orthorhombic W3Re (space group Immm) by WC (remark: doubtful: it includes the strain energy of another functional's geometry) => E_f 0.05 eV atom⁻¹